Calculated properties

LuAuO2 [R-3m] | HSE06 | calculated E_g (direct): 3.52 eV
Zn2Sn2BiP3 [C2, no. 5] | r2SCAN+rVV10 | cell volume per atom: 24.8 Å³/atom